Computed values

GaBe2CuS4 (I-4)
functional: r²SCAN
shear modulus: 53 GPa
E-modulus: 134 GPa

cubic BaNbO3(100)/NaCl-type HgPo(100)
functional: r2SCAN+rVV10
work of separation: 1.59 J m⁻²
shortest interatomic distance across the interface: 3.28 Å
contact potential difference: -2.52 eV

TaN-terminated tungsten carbide-type TaN(10−11)/Ni(001) interface
functional: r2SCAN+rVV10
work of separation: 4.04 J m⁻²
interfacial work of adhesion (bounded above by 2γ of the metal): 4.04 J m⁻²
equilibrium wetting angle θeq: 67.3 degrees
interfacial spacing d: 1.86 Å

hexagonal Hf(10-10)/orthorhombic SrCaSn(101), lattice match 2
functional: r2SCAN+rVV10
shortest interatomic distance across the interface: 2.88 Å
interfacial dipole: 1.39 eV

1L-BiOI on a Zn(0001) electrode
functional: r2SCAN+rVV10 with HSE06 band edges
remark: this method failed a lab check: a barrier's change between two contacts, against spectra
n-type Schottky barrier: -0.305 eV
p-type Schottky barrier: 2.36 eV

Fm-3m ScSe(100) on I4/mmm Sr2TiO4(001)
functional: r2SCAN+rVV10 with HSE06 band edges
remark: this method failed a lab check: a barrier's change between two metals on one substrate
n-type Schottky barrier: -0.225 eV
p-type Schottky barrier: 3.76 eV

film of Sm on CdTe(110)
functional: r²SCAN
interfacial energy: -1.85 J m⁻²

amorphous ZrO2 with a CoMn overlayer
functional: r²SCAN
remark: a learned potential made the glass; this method failed a lab check: effective work function on HfO₂
Φm,eff: 4.26 eV

pyrite CoS2(100)/tetragonal Cu2CdSnS4(001)
functional: r2SCAN+rVV10
shortest interatomic distance across the interface: 2.33 Å
interfacial dipole: -0.0750 eV

P4bm Ba2TiSi2O8(100) on Fd-3m Si(111)
functional: r2SCAN+rVV10
shortest interatomic distance across the interface: 1.67 Å

trigonal Sb2Te(0001)/B3 AlSb(110) stack
functional: r2SCAN+rVV10 with HSE06 band edges
remark: this method failed a lab check: a barrier's change between two metals on one substrate
n-type Schottky barrier: 1.09 eV
p-type Schottky barrier: 0.463 eV

fluorite-type PtIn2(111)/trigonal TiS2(0001) stack
functional: r2SCAN+rVV10 with HSE06 band edges
remark: this method failed a lab check: a barrier's change between two metals on one substrate
n-type Schottky barrier: 0.268 eV
p-type Schottky barrier: 0.347 eV

SrZrO3/KTa0.75Nb0.25O3 on PbHfO3(001)
functional: a dielectric-dependent hybrid + SOC
valence band step from KTa0.75Nb0.25O3 to SrZrO3: -0.658 eV
computed energy gap of SrZrO3: 5.93 eV
computed energy gap of KTa0.75Nb0.25O3: 3.20 eV

FeB-type ZrGe(110)/orthorhombic ZrGeTe4(010) stack
functional: r2SCAN+rVV10 with HSE06 band edges
remark: this method failed a lab check: a barrier's change between two metals on one substrate
n-type Schottky barrier: 0.398 eV
p-type Schottky barrier: 0.240 eV

amorphous SiO2 with a Ti3Pt overlayer
functional: r²SCAN
remark: a learned potential made the glass
Φm,eff: 3.66 eV
electrode work function (WF) after interface cleavage: 3.51 eV
work per unit area to separate the interface without relaxation: 2.46 J m⁻²

hexagonal Hf(0001)/cubic LaPt2(111)
functional: r2SCAN+rVV10
work of separation: 3.44 J m⁻²
shortest interatomic distance across the interface: 2.74 Å
contact potential difference: 0.711 eV

cubic LaCd(110)/tetragonal WO3(001), lattice match 2
functional: r2SCAN+rVV10
shortest interatomic distance across the interface: 2.24 Å
interfacial dipole: -2.73 eV

orthorhombic BaAg2(011)/face-centered cubic Pd(111)
functional: r2SCAN+rVV10
work of separation: 2.51 J m⁻²
shortest interatomic distance across the interface: 2.65 Å
contact potential difference: -2.98 eV

orthorhombic NdRhO3(100)/cubic Si(110)
functional: r2SCAN+rVV10 with HSE06 band edges
remark: 4f levels left out
valence band step from Si to NdRhO3: -1.16 eV
conduction band step from Si to NdRhO3: -0.0112 eV

1L-HfS2 on a Pb(111) electrode
functional: r2SCAN+rVV10 with HSE06 band edges
remark: this method failed a lab check: a barrier's change between two contacts, against spectra
n-type Schottky barrier: 0.250 eV
p-type Schottky barrier: 1.80 eV

monoclinic Nb2O5(100)/hexagonal BeO(0001)B, lattice match 3
functional: r2SCAN+rVV10
work of separation: 1.97 J m⁻²
shortest interatomic distance across the interface: 1.66 Å
interfacial dipole: -0.566 eV

Ge–Ge0.53125Si0.46875 heterointerface on a (001) Si0.5Ge0.5 substrate
functional: HSE06 + SOC
conduction band step from Ge to Ge0.53125Si0.46875: -0.204 eV
valence band step from Ge0.53125Si0.46875 to Ge: 0.488 eV
computed energy gap of Ge: 0.681 eV
computed energy gap of Ge0.53125Si0.46875: 0.965 eV

hexagonal Hf(10-10)/HfO2(001) (Pbca)
functional: r2SCAN+rVV10
shortest interatomic distance across the interface: 2.05 Å
interfacial dipole: -0.507 eV

Pm-3m FeNi3(100) on I-42m Zr3GeO8(001)
functional: r2SCAN+rVV10
remark: this method failed a lab check: work of separation
work of separation: 1.95 J m⁻²

t-HfO2(100)/rhombohedral CdCN2(01-12)
functional: r2SCAN+rVV10 with HSE06 band edges
valence band step from CdCN2 to HfO2: -1.46 eV
conduction band step from CdCN2 to HfO2: 1.25 eV

NaCl-type TmN(100)/cubic Si(100)
functional: r2SCAN+rVV10
work of separation: 1.39 J m⁻²
shortest interatomic distance across the interface: 1.83 Å
interfacial dipole: -1.96 eV

brookite-type TiO2(001)/Tl(0001) interface
functional: r2SCAN+rVV10
interfacial spacing d: 2.38 Å

cubic LaSe(100)/orthorhombic LaOS(201) stack, lattice match 3
functional: r2SCAN+rVV10 with HSE06 band edges
remark: this method failed a lab check: a barrier's change between two metals on one substrate
n-type Schottky barrier: 0.426 eV
p-type Schottky barrier: 2.09 eV

face-centered cubic Rh(111)/rhombohedral KNdTe2(0001)
functional: r2SCAN+rVV10
remark: this method failed a lab check: work of separation
work of separation: 0.441 J m⁻²

Pm-3m YPt3(110) on Ia-3 Sc2O3(110)
functional: r2SCAN+rVV10 with HSE06 band edges
remark: this method failed a lab check: a barrier's change between two metals on one substrate
n-type Schottky barrier: 2.36 eV
p-type Schottky barrier: 3.33 eV

monoclinic Sr2B2O5(001)/cubic Si(110)
functional: r2SCAN+rVV10 with HSE06 band edges
valence band step from Si to Sr2B2O5: -4.93 eV
conduction band step from Si to Sr2B2O5: 0.119 eV

monolayer phosphorene stacked on monolayer MoS2
functional: r2SCAN+rVV10
interlayer adhesion energy: 19.1 meV/Å²
vdW gap width: 3.39 Å
interfacial dipole: -0.0236 eV